Computed values

Task: estimate the r²SCAN molecular dynamics result for a recoil event initiated on the tellurium sublattice of Sb2Te3 (Bi2Te3-type, 3 Sb nearest neighbours, 140 atoms, 0 K, lattice fixed at r2SCAN+rVV10, PKA launched about 3° off [10-10], 64° away from a bonded neighbour, passing 1.8 Å from the Sb atom lying 4.9 Å ahead, one run with an 8.29 eV PKA).
Answer: PKA displacement at t = 8.04 fs 0.28 Å, PKA displacement at t = 11.25 fs 0.40 Å, PKA displacement at t = 17.72 fs 0.62 Å, PKA displacement at t = 24.34 fs 0.84 Å, PKA displacement at t = 34.59 fs 1.18 Å and PKA displacement at t = 52.88 fs 1.73 Å

Task: estimate the r²SCAN molecular dynamics result for a recoiling Sb atom in GaSb [F-43m] (bonded to 4 Ga, 144-atom cell at 0 K, kicked along [0.75 0.4 1], 54° from pointing at a bonded neighbour, on a line that passes 1.4 Å from the Sb atom 4.1 Å ahead, one trajectory after a recoil of 13.1 eV).
Answer: PKA displacement at t = 7.68 fs 0.35 Å, PKA displacement at t = 10.19 fs 0.46 Å, PKA displacement at t = 15.32 fs 0.68 Å, PKA displacement at t = 23.34 fs 1.02 Å, PKA displacement at t = 34.66 fs 1.46 Å and PKA displacement at t = 53.19 fs 2.12 Å